r²SCAN+rVV10 gives the (010) surface of hafnium zinc nitride Hf2ZnN (Cmcm) a surface energy σ of 1.91 J m⁻².
HSE06 predicts that In2Si2O7 (C2/m) has a static dielectric constant κ of 8.6.